Computed values

Crystal; Symmetry; System; Functional; Electron work function [eV]
Cu2O3(110) slab; Fdd2; 7.5 Å slab; mBEEF; 5.69
Ni2AuIn4; R-3m; (10-11) surface, 10.7 Å film; HSE12s; 3.91
Pd3AuSn; C2/c; (001) surface, 4.6 Å film; OFR2; 4.90
orthorhombic Ti3Sn(110) slab; -; 15.0 Å slab; r2SCAN; 4.56